Calculated properties

r²SCAN gives rhombohedral BaBi2Rb4 (space group #160) a ρ of 4.41 g/cm^3, a decomposition energy (negative if stable) of 50 meV atom⁻¹ and an E_coh of 1.98 eV/atom. r²SCAN gives cubic samarium(III) nitride (space group #225) a ρ of 8.42 g/cm^3 and a decomposition energy (negative if stable) of -287 meV atom⁻¹. In experiments on SmN (Fm-3m), the density is 8.5 g/cm³ (cubic, theoretical (fully dense) density).